First-principles data

With HSE06, we obtain for the (110) surface of Cs2NaScH6 in Fm-3m (6.3 Å film) a calculated band gap of 4.15 eV.
With r²SCAN, we obtain for Ga_Al (site 2 of 3) in Ti-Ta-Al compound Ti4TaAl5 in No. 123 (1 in every 20 substituted) a lattice constant a of 2.813 Å, a lattice constant c of 20.38 Å, a mean distance from the doped site to its 12 nearest neighbours of 2.846 Å and a change in volume per atom of -0.122 %.
With r2SCAN+D3(BJ), we obtain for tantalum sulfide (TaS2) in No. 8 a density of states within about 0.4 eV of the Fermi level of 0.502 states/eV per atom.
Calculations on Cr3Si-type Ti3Pt with HSE06 yield a density of states within about 0.4 eV of the Fermi level of 0.845 states/eV per atom.
With HSE06, we obtain for RuN2 in Pnnm a density of states within about 0.4 eV of the Fermi level of 0.247 states/eV per atom.
Calculations on N_i^0 in Au-Ag compound AuAg3 in No. 139 (cell size N_atoms = 32) with PBEsol (remark: doubtful) yield a density of states within about 0.4 eV of the Fermi level of 0.313 states/eV per atom.
With r²SCAN, we obtain for WTe3O12 in No. 148 (remark: doubtful: two programs disagree under PBEsol) an energy of formation of -1.33 eV per atom.
Calculations on a (001)-oriented film of gold bismuth telluride (AuBiTe) (~10 Å thick, indexed on the ordered crystal's axes) with PBEsol yield a density of states within about 0.2 eV of the Fermi level of 0.375 states/eV per atom.
With HSE06@PBE, we obtain for V_Te^0 (site 2 of 3) in a sheet of Sb4SeTe5 (cell size N_atoms = 20) (remark: doubtful) an electron affinity of 4.21 eV.
With LDA, we obtain for Sr2Cu3S3O2 in No. 44 a volume of 16.1 Å³ per atom.
Calculations on the (010) surface of Pd-Zn-In compound Pd6ZnIn5 in No. 12 (thickness t = 6.8 Å) with HISS (remark: doubtful: the k-mesh, or the interpolation on it, may be too coarse) yield a density of states within about 0.2 eV of the Fermi level of 0.300 states/eV per atom.
With HSE06, we obtain for the (100) NaAg2AsO4 surface in No. 121 (thickness t = 4.9 Å) a calculated smallest direct gap of 2.482 eV.